Computed values

* CaLa₂Se₃ [P-3m1, No. 164]: PBEsol density of states within about 0.2 eV of the Fermi energy 0.461 states/eV per atom, Hill shear modulus 34.52 GPa, E_VRH 88.11 GPa, elastic stiffness coefficient c11 108.0 GPa, elastic stiffness coefficient c12 35.63 GPa, elastic stiffness coefficient c13 52.31 GPa
* NbCoNiAl [F-43m, No. 216], -1% [111] uniaxial strain: r²SCAN density of states within about 0.2 eV of the Fermi energy 0.680 states/eV per atom, average Fermi velocity 2.937 10⁵ m/s, spin polarization around the Fermi energy -52.33 %, maximum local spin moment 1.434 μ_B, strain-induced change in total energy 1.247 meV atom⁻¹, longitudinal stress in uniaxial tension (+) or compression (−) -3.074 GPa
* Ta₃AlC [Cmcm, No. 63], in the unit cell of Ta₃GaC: HSE06 density of states within about 0.2 eV of the Fermi energy 0.290 states/eV per atom
* Y₃AlN [Pm-3m, No. 221], (111) biaxial strain, ε∥ = +1.6%, ε⊥ = 0: BLYP density of states within about 0.2 eV of the Fermi energy 0.443 states/eV per atom, strain-induced change in total energy 7.103 meV atom⁻¹, mean in-plane stress σ∥ (positive = tensile) 2.951 GPa
* ScPdSn [F-43m]: r²SCAN density of states within about 0.2 eV of the Fermi energy 0.861 states/eV per atom, average Fermi velocity 3.722 10⁵ m/s, Drude plasma energy ħω_p averaged over directions 4.303 eV, ρ × λ (directional average) 11.88 10⁻¹⁶ Ω m²
* Ti3Ag [Pm-3n], -2% biaxial strain in the (001) plane: HISS density of states within about 0.2 eV of the Fermi energy 0.653 states/eV per atom, strain-induced change in total energy 8.452 meV atom⁻¹, mean in-plane stress σ∥ (positive = tensile) -4.845 GPa
* L1₁-ordered PtCu: WC density of states within about 0.2 eV of the Fermi energy 0.427 states/eV per atom, average Fermi velocity 7.369 10⁵ m/s, Drude plasma energy ħω_p averaged over directions 6.977 eV, Drude plasma frequency for light polarized in the basal plane 7.826 eV, Drude plasma energy ħω_p along the c axis 4.853 eV, ρ × λ (directional average) 8.349 10⁻¹⁶ Ω m²
* Sn₄Si₃C [P3m1, No. 156], (0001) biaxial strain, ε∥ = +2.25%, ε⊥ = 0: r²SCAN density of states within about 0.2 eV of the Fermi energy 0.086 states/eV per atom, strain-induced change in total energy 12.43 meV atom⁻¹, mean in-plane stress σ∥ (positive = tensile) 3.452 GPa
* 1T-TiSe2 [P-3m1], +4.5% shear strain between [1-100] and [0001]: r2SCAN+D3(BJ) density of states within about 0.2 eV of the Fermi energy 0.232 states/eV per atom, average Fermi velocity 3.273 10⁵ m/s, strain-induced change in total energy 1.842 meV atom⁻¹, shearing stress (τ) 0.557 GPa
* NbVAu₂ [P4/mmm, No. 123], (110) biaxial strain, ε∥ = +1.5%, ε⊥ = 0: optPBE-vdW density of states within about 0.2 eV of the Fermi energy 1.238 states/eV per atom, average Fermi velocity 3.205 10⁵ m/s
* La₂Ru₂GeSi [P4mm, No. 99]: MS-PBEl density of states within about 0.2 eV of the Fermi energy 0.752 states/eV per atom
* AuAgIn [F-43m, No. 216]: LDA density of states within about 0.2 eV of the Fermi energy 0.379 states/eV per atom, average Fermi velocity 11.58 10⁵ m/s
* Sr₂CuRuFe₂Si₄ [C222, No. 21]: r²SCAN density of states within about 0.2 eV of the Fermi energy 0.531 states/eV per atom, spin polarization around the Fermi energy -25.17 %, maximum local spin moment 2.519 μ_B
* AgNi₂VS₄ [P-42m, No. 111], +2.4% [110] uniaxial strain: PBEsol density of states within about 0.2 eV of the Fermi energy 0.815 states/eV per atom, spin polarization around the Fermi energy -37.35 %, maximum local spin moment 0.469 μ_B, strain-induced change in total energy 1.361 meV atom⁻¹, longitudinal stress in uniaxial tension (+) or compression (−) 0.932 GPa
* Hf₃TiN₄ [Pmm2, No. 25]: OFR2 density of states within about 0.2 eV of the Fermi energy 0.297 states/eV per atom
* BaMgCu₂ [R-3m, No. 166]: r²SCAN density of states within about 0.2 eV of the Fermi energy 0.550 states/eV per atom, average Fermi velocity 5.605 10⁵ m/s, Drude plasma energy ħω_p averaged over directions 4.878 eV, Drude plasma frequency for light polarized in the basal plane 5.444 eV, Drude plasma energy ħω_p along the c axis 3.480 eV, ρ × λ (directional average) 14.15 10⁻¹⁶ Ω m²
* YNiAs [P63/mmc]: mBEEF density of states within about 0.2 eV of the Fermi energy 0.454 states/eV per atom
* AlTi₅ [P-6m2, No. 187], pressurized to 10 GPa: PBEsol density of states within about 0.2 eV of the Fermi energy 0.916 states/eV per atom
* Si₄GeSn₃ [Cmm2, No. 35], (001)-plane biaxial strain: +4.5%: PBEsol density of states within about 0.2 eV of the Fermi energy 0.062 states/eV per atom, strain-induced change in total energy 31.26 meV atom⁻¹, mean in-plane stress σ∥ (positive = tensile) 4.119 GPa
* HfCuAl [P4/nmm, No. 129], in the unit cell of HfCuSn: r²SCAN density of states within about 0.2 eV of the Fermi energy 0.655 states/eV per atom, Drude plasma energy ħω_p averaged over directions 4.162 eV, Drude plasma frequency for light polarized in the basal plane 4.655 eV, Drude plasma energy ħω_p along the c axis 2.939 eV, ρ × λ (directional average) 14.14 10⁻¹⁶ Ω m², product of resistivity and electron mean free path in the ab plane 11.38 10⁻¹⁶ Ω m²
* Pd₃AuZn₄ [P4/mmm, No. 123]: HSE06 density of states within about 0.2 eV of the Fermi energy 0.196 states/eV per atom
* BaAl₃ [Pmmm, No. 47]: PBEsol density of states within about 0.2 eV of the Fermi energy 0.343 states/eV per atom, Drude plasma energy ħω_p averaged over directions 6.025 eV, ρ × λ (directional average) 14.36 10⁻¹⁶ Ω m²
* In₂B₃P₅ [Imm2, No. 44], in the unit cell of Ga₂B₃P₅: HSE06 density of states within about 0.2 eV of the Fermi energy 0.028 states/eV per atom
* Ca₂Pd₂In [Immm, No. 71], in the unit cell of Ca₂Pd₂Ag: optB88-vdW density of states within about 0.2 eV of the Fermi energy 0.574 states/eV per atom
* SrRu₂BGe₂ [P4/mmm, No. 123]: PBEsol density of states within about 0.2 eV of the Fermi energy 0.364 states/eV per atom, Hill shear modulus 89.51 GPa, E_VRH 219.8 GPa, elastic stiffness coefficient c11 337.5 GPa, elastic stiffness coefficient c12 95.03 GPa, elastic stiffness coefficient c13 51.35 GPa
* PdAu₂AgIn [P3m1, No. 156]: PBEsol density of states within about 0.2 eV of the Fermi energy 0.342 states/eV per atom
* SiC [Cm, No. 8], pressurized to 3 GPa: PBEsol density of states within about 0.2 eV of the Fermi energy 0.172 states/eV per atom
* Mg₂HfZrPt₄ [P4/mmm, No. 123]: HSEsol+SOC density of states within about 0.2 eV of the Fermi energy 0.408 states/eV per atom
* BaFeO3 [Pm-3m], -2.25% biaxial strain in the (001) plane, other dimensions held: PBEsol density of states within about 0.2 eV of the Fermi energy 0.225 states/eV per atom, spin polarization around the Fermi energy -26.91 %, maximum local spin moment 2.687 μ_B, strain-induced change in total energy 15.64 meV atom⁻¹, mean in-plane stress σ∥ (positive = tensile) -10.13 GPa
* Zr₄AlGa [I422, No. 97]: HISS density of states within about 0.2 eV of the Fermi energy 0.760 states/eV per atom
* HfFe₅ [F-43m, No. 216], uniaxially strained by +3.6% along [110], zero transverse strain: HSE06 density of states within about 0.2 eV of the Fermi energy 0.244 states/eV per atom, spin polarization around the Fermi energy 7.34 %, maximum local spin moment 3.207 μ_B, strain-induced change in total energy 14.28 meV atom⁻¹, longitudinal stress in uniaxial tension (+) or compression (−) 8.556 GPa
* YPd [Cmcm, No. 63], +1.2% [010] uniaxial strain: OFR2 density of states within about 0.2 eV of the Fermi energy 0.690 states/eV per atom, average Fermi velocity 4.701 10⁵ m/s, strain-induced change in total energy 0.965 meV atom⁻¹, longitudinal stress in uniaxial tension (+) or compression (−) 0.994 GPa